Calculated properties

1. La2MgGeO6 (R-3): DFT-r2SCAN ε_inf 4.38, lowest optical phonon frequency ω_opt(Γ) 43 cm-1, highest optical phonon frequency for q → 0 including the nonanalytic term 725 cm-1, frequency of the softest polar mode 129 cm-1, static birefringence 1.07
2. lithium magnesium aluminum sulfide LiMg2AlS4 (Cmmm): DFT-r2SCAN mass per unit volume 2.59 g/cc, decomposition energy (negative if stable) 48 meV per atom
3. Ba2TiPoO6 (Fm-3m): the Wannier-Mott model (on r²SCAN's masses and permittivity) Wannier–Mott exciton Rydberg energy Ry* 0.111 eV, exciton radius in the hydrogenic Wannier-Mott model 10.9 Å
4. strontium tin sulfide Sr4SnS5 (I4/mmm): a calculation of effective masses (r²SCAN on HSE06's structure, without spin-orbit coupling) ⟨m_h*⟩ 0.19 mₑ, conduction-band density of states effective mass 0.84 mₑ, electron effective mass in the lightest direction 0.14 mₑ, energy of the next band above the CBM at the same k-point, relative to the CBM 0.97 eV, valence-band DOS effective mass 0.77 mₑ, effective hole mass m_h* along the direction of smallest mass 0.12 mₑ
5. zirconium thallium antimonide Zr5TlSb2 (I4/mcm): r²SCAN+rVV10 mean atomic volume 22 Å^3/atom
6. TlGeSbO6 (P312): DD-r²SCANH with spin-orbit coupling energy by which the lowest direct gap exceeds the band gap with the DD-r2SCANH functional 0.19 eV
7. Cd(OCN)2 (P-3m1): rev-vdW-DF2 mass per unit volume 3.10 g/cc, decomposition energy (negative if stable) 171 meV per atom
8. lithium titanium nitride Li5TiN3 (Imm2): r²SCAN+D4 mean atomic volume 9 Å^3/atom
9. scandium copper carbide Sc3CuC4 (Immm): DFT-r2SCAN width of the photon-energy range with indefinite permittivity 0.00 eV, chroma in the L*a*b* color space 10, CIELAB L* 69, a* 6, CIELAB yellow-blue coordinate b* 8, minimum ħω_p over polarizations 2.33 eV
10. Rb2GeBr4 (I4/mmm): r²SCAN+rVV10 ΔE_f -1.4 eV atom⁻¹
11. rubidium gold chloride RbAuCl3 (Pm-3m): DFT-r2SCAN TD-DFT optical penetration depth δ_p at λ = 30.4 nm 31.9 nm, TD-DFT optical penetration depth δ_p at λ = 58.4 nm 9.0 nm, 30.4 nm reflectivity calculated with time-dependent DFT 0.62 %, 58.4 nm reflectivity calculated with time-dependent DFT 9.4 %, attenuation length at λ = 30.4 nm normalized to its value at λ = 58.4 nm 3.6
12. Ca3Ti2O7 (Cmc21): DFT-r2SCAN ΔE_f -3.4 eV atom⁻¹; vs experiment: formation enthalpy -3999.1 kJ/mol (298 K)
13. Sr2Cu2CoO2Se2 (I4/mmm): DFT-r2SCAN (remark: or more) maximum eigenvalue of the hole effective-mass tensor 50 mₑ
14. YBC (Cmcm): r²SCAN+rVV10, from the optical spectrum conduction-electron plasma energy 3.73 eV
15. intermetallic RhSn (P6/mmm): DFT-r2SCAN magnetic moment per atom 0.0 Bohr magnetons per atom
16. intermetallic LiNiSn (R-3m): DFT-PBEsol mean atomic volume 17 Å^3/atom
17. scandium tungsten oxide Sc2WO6 (Pnma): DFT-r2SCAN mass per unit volume 5.75 g/cc, decomposition energy (negative if stable) 46 meV per atom, cohesive energy (E_coh) 6.84 eV atom⁻¹
18. intermetallic KMg2Hg2 (I4/mmm): DFT-PBE mass per unit volume 5.56 g/cc, decomposition energy (negative if stable) 50 meV per atom, cohesive energy (E_coh) 1.02 eV atom⁻¹, DOS at E_F 0.53 per eV per atom
19. MoB2C (R-3m): DFT-r2SCAN magnetic moment per atom 0.0 Bohr magnetons per atom
20. lithium calcium arsenide LiCaAs (Pnma): optB86b-vdW mean atomic volume 20 Å^3/atom
21. C15 LaNi2 (Fd-3m): PBEsol, Reuss's bound at 300 K Reuss-averaged bulk modulus at room temperature (PBEsol) 111 GPa
22. strontium bismuth tantalum oxide Sr2BiTaO6 (C2/m): DFT-r2SCAN mean atomic volume 15 Å^3/atom
23. sodium palladium sulfide Na2PdS2 (Cmc21): DFT-r2SCAN (remark: without LO-TO splitting) highest phonon wavenumber at q = 0 (without LO–TO splitting) 330 cm-1
24. intermetallic LaAu5 (P6/mmm): DFT-r2SCAN mass per unit volume 14.74 g/cc, cohesive energy (E_coh) 4.00 eV atom⁻¹, DOS at E_F 0.41 per eV per atom